Computed values

formula; symmetry; system; theory; result
ZrTaSi; I4/mmm; (001) surface, 14.6 Å film; DFT-r2SCAN; "average distance from each atom to its closest neighbor 2.743 Å; film thickness (nucleus to nucleus) 12.18 Å; minimum distance between any two atoms 2.718 Å"
CoNiGe; -; (10-10) thin film, thickness ≈ 11 Å, indices referred to the ordered cell, Ru substituted for the outermost Co; DFT-PBEsol; "average distance from each atom to its closest neighbor 2.383 Å; height difference Δz between the highest and lowest atoms 9.956 Å; minimum distance d_min from a substitution site to any atom in the rest of the slab 2.443 Å"